r2SCAN+rVV10 run on (3-dimethylaminopropyl)dimethylindium adsorbed on hydroxylated bixbyite In2O3(111), with 3.4 bridging OH per nm², molecular adsorbate, areal density 0.56 nm⁻² (remark: partly dissociated, with a bond stretched by over 18%; electrons probably enter the slab's conduction band, so it's sensitive to the cell and method; a bond of the surface opens) finished: net atoms-in-molecules (Bader) charge on the adsorbate = 1.18 e, vacuum energy level shift on adsorption = -0.73 eV
RPBE ΔSCF on r2SCAN+rVV10 geometries run on bare Ti(0001), C atom (in C3H7O; bonded to H, O and 2 C) of reacted iPrOH (split into C3H7O (on Ti) and H (on Ti)), coverage 0.84 per nm² (remark: its lab check passed, but had no case like this; other products may be lower) finished: C 1s binding energy (referenced to the Fermi level, calibrated to one measured line) = 286.71 eV
LC-ωPBE-D3(BJ)/SMD//B3LYP-D4 run on aqueous-phase reaction between HF and Si(OH)3(Ge(GeH3)3) producing SiF(OH)3 and GeH(GeH3)3, undissociated solutes at 1 mol L⁻¹ in pure water, no explicit solvent molecules (remark: checked against only a few measurements; the continuum hydrates HF too weakly) finished: Gibbs free energy of reaction at 25 °C = -122.0 kJ mol⁻¹
HSE06 on r2SCAN geometries run on a-GaZnO (Ga:Zn = 5:1), Ga atom (bonded to 5 O; 3.83 Å from the defect) at an O vacancy holding two H (charge 0; as two H on metals; the missing O was bonded to 3 Ga; nearest metals Ga at 1.8 Å, Ga at 2.1 Å, Ga at 2.2 Å, Ga at 3.1 Å and Zn at 3.4 Å) (remark: such values missed their lab check; a learned potential made the glass; the sign means little, as η is near 1) finished: ⁷¹Ga quadrupolar coupling constant C_Q = -9.5 MHz
optB88-vdW//rev-vdW-DF2 run on reaction Al(C2H5)3I(a) + Cu(a) → Al(C2H5)2I(a) + Cu(C2H5)(a) on Al/Cu-terminated (101) θ-CuAl2 (remark: the same calculation in rev-vdW-DF2 missed its lab check; a lower path, on which other bonds change too, may exist; only an estimate, as no saddle converged) finished: E_TS − E_IS, with the reactants adsorbed separately as the initial state = 0.59 eV
rev-vdW-DF2//r2SCAN+rVV10 run on WCl5 on Si(100)-(2×1) bearing a NH2–H pair on every dimer in the same-side (non-alternating) arrangement along the row, molecular adsorbate, areal density 0.85 nm⁻² (remark: not checked against measurements; the gap nearly closes, so it's sensitive to the cell and method) finished: adsorbate binding energy E_b (more negative = stronger binding) = -1.57 eV
DFT-HSE06 run on 4H-SiC (space group P63mc), defect pair of a B atom occupying a C lattice site and a vanadium atom occupying a Si lattice site, 4H polytype, charge -1, spin 1/2, on the quasi-cubic site of C and the quasi-cubic site of Si, about Cs symmetry, nucleus: V with 3 C at 1.97 to 1.98 Å and 1 B at 2.00 Å, part of the defect and with the most spin (remark: transition-metal guests' couplings missed their lab check; a mean over unlike nuclei or directions; sensitive to the k-mesh; the orbital term is left out, and may be large) finished: weakest principal component of the vanadium-51 hyperfine coupling = 28.6 MHz, principal ⁵¹V hyperfine coupling constant of intermediate magnitude = 28.7 MHz, A(⁵¹V) principal value (largest in magnitude) = -229 MHz, core-electron contribution to the ⁵¹V Fermi contact coupling = -249 MHz
DFT-HSE06 run on O-site vacancy in 1:2 Sn:Zn amorphous oxide (cation atomic ratio), average over 5 sites, each O site surrounded by 1 Sn + 2 Zn (remark: a learned potential made the glass; not checked against measurements; the RPA puts such levels lower in energy; some of its traps are shallow in r2SCAN, and may ionise in a larger cell) finished: (0/2+) defect level below the bottom of the conduction band = 0.23 eV, (+2/0) charge transition level below the conduction band minimum, after any downhill hop in each charge state = 0.09 eV, E_CBM − E(+2/0) with both charge states at the same site = 0.23 eV
DFT-r2SCAN run on cuprite (Cu2O), Mg atom occupying a Cu lattice site (MgCu), μ_tot(q = 0) = 1 μB, μ_tot(q = -1) = 0 μB, q = 0 in a metastable atomic configuration (remark: one charge would lose its carrier to a band; this method missed its lab check) finished: (-/0) defect level above the top of the valence band = 0.87 eV, (-/0) defect level below the bottom of the conduction band = -0.08 eV
DFT-PBEsol run on cubic Ca1 O1 (space group Fm-3m), tensile axis ∥ [111], all other σ_ij = 0 (remark: not checked against measurements; in r2SCAN an instability sets in before the peak) finished: engineering strain corresponding to the ideal tensile strength = 42.5 %
vdW-DF2 run on SiH3(NiPr2) on the clean TiN(111) surface, Ti-terminated, molecular adsorbate, areal density 1.08 nm⁻² (remark: the same calculation in r2SCAN+rVV10 missed its lab check; at best metastable, as a reacted form is lower in r2SCAN+rVV10) finished: adsorbate binding energy E_b (more negative = stronger binding) = -1.81 eV
rev-vdW-DF2 run on bare Co(0001), ordered monolayer of the carboxylic acid C11H5F17O2 (R-COOH → RCOO* + ½ H2, R = 1H,1H,2H,2H-perfluorodecyl), 3.81 molecules per nm², 2 per cell (remark: not checked against measurements; uncertain by about 0.2 μB) finished: spin moment of the ferromagnetic slab after coating minus that before = -0.1 μB per molecule